First-principles data

1. La2TeS (No. 194): PBEsol c33 115.8 GPa, c44 60.57 GPa, VRH Poisson's ratio 0.287, aggregate compressional wave velocity VP 4.359 km/s, vt (polycrystal) 2.381 km/s, Debye temperature ΘD from the average sound velocity 258.9 K
2. In4NiCoCa2 (No. 38): r2SCAN (remark: doubtful: a missing or small moment may come from starting with too little spin, or none) E_f -0.31 eV/atom